Simulation summary

According to PBEsol on HSE06 geometries, a Si dangling bond (backed by two Si and one O) with As in place of the Si (charge 0; 0.5 Å into the Si from the Si/SiO2 interface at the channel's upper face; nearest its centre are As at 0.0 Å, O at 1.8 Å and Si at 2.4 Å) in a stack of HfO2/SiO2 on Si(001) (remark: atoms' shifts narrowly missed their lab check; one small model of the interface) has a change in initial-state O 1s binding energy caused by the defect at one atom 3.6 Å from its centre of 0.01 eV, a change in initial-state Si 2p binding energy caused by the defect at one atom 3.7 Å from its centre of 0.01 eV, an initial-state ΔBE(Si 2p) due to the defect (avg. of 2 atoms, 3.8 Å from defect center) of 0.02 eV, an initial-state ΔBE(Si 2p) due to the defect (avg. of 4 atoms, 3.9 Å from defect center) of 0.01 eV and a change in initial-state O 1s binding energy caused by the defect at one atom 3.9 Å from its centre of 0.01 eV.

According to PBE0-D3(BJ)//ωB97X-D3(BJ), the gas-phase dissociation ZnMe(CH2Ph) → ZnMe + CH2Ph (remark: not checked against measurements) has a D_0 of 2.49 eV.

At the detailed balance with unit sticking on rev-vdW-DF2 level, Hacac adsorbed on Al/Rh-terminated RhAl(110) (Hacac: acetylacetone (enol)) (remark: this method missed its lab check on binding energies) shows a log10 k_des(200 °C) in s⁻¹ of 7.6, a log10 k_des(300 °C) in s⁻¹ of 9.7 and a log10 k_des(400 °C) in s⁻¹ of 11.2.

According to HSE06 on r²SCAN geometries, an O atom (neighbours Ga at 1.90 Å (which has 4 O), Zn at 1.94 Å (4 O), Zn at 1.98 Å (3 O), Zn at 2.06 Å (4 O); 3.45 Å from the defect) at an O vacancy (charge 0; the missing O was bonded to 4 Zn; nearest metals Zn at 1.5 Å, Zn at 1.8 Å, Zn at 1.9 Å, Zn at 2.8 Å and Zn at 3.3 Å) in amorphous InGaZnO_x (In/Ga/Zn molar ratio 1/1/4) (remark: such values missed their lab check; a learned potential made the glass) has a ¹⁷O quadrupole coupling C_Q (eQV_zz/h) of -1.31 MHz and a quadrupolar asymmetry of 0.35.

According to scalar-relativistic MP2, the Si + Ge system (two neutral atoms in free space) (lowest state found, classical two-body scattering using the repulsive portion of V(R), COM collision energy) (remark: not checked against measurements) has a diffusion cross-section Q⁽¹⁾ at E = 100 eV of 3.12 Å², a diffusion cross-section Q⁽¹⁾ at E = 300 eV of 1.83 Å², a diffusion cross-section Q⁽¹⁾ at E = 1000 eV of 0.940 Å² and a diffusion cross-section Q⁽¹⁾ at E = 3000 eV of 0.436 Å².

At the RPBE//rev-vdW-DF2 level, the reaction Al(CH3CH(CH2)CH3)3* → Al(CH3CH(CH2)CH3)2* + CH3CH(CH2)CH3* on Al-terminated θ-CuAl2(001) precovered with 1.1 acac per nm² (1.83 nm² cell, acac: acetylacetonate) (remark: the surface itself rearranges; the barrier may be too high, as the path starts above the reactants' lowest state; the layer rearranges into a higher form than its reference, and a lower one may exist; the reactant is unbound in this method, so this means little) shows a transition-state energy relative to the adsorbed reactant of 0.35 eV.

At the DFT-r2SCAN level, Cl on Si's site in CoSi2 [Fm-3m] shows an Ω_rel (supercell size: 192 sites) of 4.9 Å³, a shortest defect–Co distance of 2.25 Å and a Q_Bader(Cl), defect atom of -0.56 e.

According to LDA on r²SCAN geometries, slip by 1/3[-12-10] on (10-10) in BN (boron nitride) [P6_3mc] (interlayer distance across the slip plane: 1.47 Å) (remark: not checked against measurements; the true top may lie between two points) has an unstable SFE with both in-plane and out-of-plane relaxation of 4725 mJ/m².

According to RPBE//r²SCAN+rVV10, the etch step HBr(g) → Br (on 1 Al) + H (on 1 N) (HBr splitting its H-Br bond, starting over Al and N) on bare (10-10) surface of AlN (supercell cross-section 0.93 nm²) (remark: not checked against measurements) has an E_rxn (product minus isolated reactants) of -2.87 eV.

According to r²SCAN+rVV10, w-GaN:Gd with Gd at 16.7% of cation sites ((0001) film, εxx = εyy = +3%, single SQS cell (Ga40Gd8N48), lowest unconstrained switching pathway found, 48 f.u. switched) (remark: 4f levels left out) has a transition-state cell volume normalised by the number of cation sites of 25.79 Å³, a c/a at the transition state of 1.530 and a calculated band gap (at the transition state) of 1.69 eV.

At the rev-vdW-DF2 level, Cl* + HI* → I* + HCl* on Cu(111) (remark: not checked against measurements) shows a surface reaction energy ΔE, each adsorbate in its own cell of -0.47 eV.

At the ωB97M-V//ωB97X-D3(BJ) level, removal of a neutral NH2 fragment from GeH3(NH2)⁺ in vacuum to leave GeH3⁺ (remark: not checked against measurements) shows a ΔE_diss(0 K) of 2.36 eV.

According to HSE06 on r²SCAN geometries, an O atom (bonded to 4 In; 2.93 Å from the defect) at interstitial H (charge -1; as H on metal; nearest metals In at 1.8 Å, In at 2.1 Å, In at 2.8 Å, In at 2.8 Å and In at 2.8 Å) in amorphous InGaZnO_x (In/Ga/Zn molar ratio 10/1/1) (remark: such values missed their lab check; a learned potential made the glass; usually not the lowest form at this charge) has a ¹⁷O quadrupole coupling C_Q (eQV_zz/h) of -1.45 MHz.

According to DFT-r2SCAN, w-AlN:Er with Er at 8.33% of cation sites (zero stress, single Al44Er4N48 SQS, lowest-energy unconstrained switching path found, 48 f.u. reversed) (remark: not checked against measurements) has a ferroelectric switching barrier of 71.5 meV per formula unit.

At the optB88-vdW//rev-vdW-DF2 level, the decomposition of adsorbed Ta(NH3)Br5 to adsorbed Ta(NH3)Br4 and adsorbed Br on the nitrogen-terminated (10-11) face of ε-TaN (remark: this method puts whole depositions too far uphill) shows a surface reaction energy ΔE, each adsorbate in its own cell of -3.44 eV.

According to HSE06 ΔSCF on r²SCAN+rVV10 geometries, a C atom (in C6H15InN; bonded to 3 H and In) of reacted (3-dimethylaminopropyl)dimethylindium (split into C6H15InN (on O) and CH3 (on In)) on bare amorphous InGaZnO4 (coverage 0.86 per nm²) (remark: its lab check passed, but had no case like this; one small patch, and a learned potential made the glass; other products may be lower) has a binding energy Eb of the carbon 1s level with respect to the vacuum level of the surface without adsorbates (calibrated to one measured line) of 289.72 eV.

At the r²SCAN+rVV10 level, the P21/c monoclinic phase of HfO2 with Ti dopants occupying 3.12% of cation sites (fully relaxed, single Hf31TiO64 SQS) shows a mean strain-clamped static permittivity, electronic plus ionic of 17.9, a smallest principal value of εr^S (static) of 14.5, an intermediate principal static dielectric constant at constant strain of 18.7 and an ε_max^S (static, largest principal value) of 20.6.

According to RPBE//rev-vdW-DF2, AlCl2 adsorbed on Mo(110) (remark: the same calculation in rev-vdW-DF2 missed its lab check; some starts fell apart, so it may be short-lived) has a formation energy (reference species: Al(s), HCl(g), H2(g)) of -2.86 eV.

At the RPBE//rev-vdW-DF2 level, c-[C(C(C)(CH2))CCHC(CH3)(O)CHCH]* + O* → c-[C(C(C)(CH2))CCC(CH3)(O)CHCH]* + OH* on Ru(10-11) (remark: the barrier may be too low, as DFT didn't follow the whole path) shows a transition-state energy relative to the separately adsorbed reactants of 1.42 eV.

According to r²SCAN+rVV10, HNMe2 adsorbed on bare rutile SnO2(110) (intact molecule, surface coverage 0.78 nm^-2) has a deformation energy of the surface of 0.33 eV, a deformation energy of the adsorbate of 0.08 eV, an interaction energy of the strained adsorbate and surface in the distortion/interaction analysis of -2.80 eV and a nonlocal dispersion contribution to the adsorption energy of -0.36 eV.

At the r²SCAN+rVV10 level, one H2O molecule in a-Si:H with 10 at.% H (H12Si108 model) (in the bottleneck ring (8 Si) of one supercell, centered 1.77 Å from the nearest atom of the undistorted network, nearest contact 1.91 Å (O–Si)) (remark: a learned potential made the glass; bonds of the glass change; for the intact gas, which may also react with the glass; a lower path may be missing) shows a jump length across the barrier of 3.7 Å, a net displacement of the most displaced host atom in the barrier-crossing event of 1.6 Å, a barrier height of that single hop above the higher of its two minima, at coarser numerical settings of 0.55 eV and a saddle-point energy of that single hop relative to its lower-energy endpoint (lower-precision settings) of 2.01 eV.

At the DFT-PBEsol level, wurtzite-type AlN substituted with magnesium on 6.25% of the cation sites and compensating nitrogen vacancies on 2.08% of the nitrogen sites (fully relaxed, single Al45Mg3N47 SQS) (remark: the same calculation in HSE06 missed its lab check) shows a calculated band gap (counting any defect levels) of 1.46 eV.

According to r²SCAN-D4/SMD//B3LYP-D4 with no outer waters, [Sr(H2O)9]²⁺ + C5H7O2⁻ = [Sr(C5H7O2)(H2O)6]⁺ + 3 H2O (aqueous) (ligand, in any protonation state: acetylacetonate) (remark: the same calculation in ωB97M-V/SMD missed its lab check; the method's mean absolute error on like measurements is 8.8 log units) has a log10 K_assoc at T = 25 °C of 7.3.

At the LAK ΔSCF on r²SCAN geometries level, a Ti atom (bonded to 6 N at 1.90 to 2.33 Å; bonded to the added N; in the electrode's outer plane) at N on O's site (2.1 Å into the monoclinic HfO2(010) from the electrode's outer plane) in a stack of monoclinic HfO2(010) slab contacted on both sides by TiN(001) (remark: atoms' shifts narrowly missed their lab check; one small model of the interface; the stack has a lower, rebuilt form; includes a wider rearrangement of the stack; atoms move off their sites) shows a Ti 2p3/2 CEBE (zero at EF, scale calibrated to one measured line) of 455.54 eV and a Ti 2p binding energy shift with respect to the average peak position within the electrode without the defect of 0.57 eV.